First-principles data

compound, symmetry, system, method, largest local magnetic moment on any atom [μ_B], algebraically smallest magnetic moment on any atom (largest moment defined as positive) [μ_B], signed sum of atomic magnetic moments in the 4-atom cell [μ_B]
NbAs, I41md, "unsupported 0.59-nm-thick nanosheet with (001) faces, made, thickness: 4 atomic layers, surfaces: nonequivalent, top termination: Nb", PBEsol on rescaled r2SCAN geometries, 0.90, -0.02, 0.96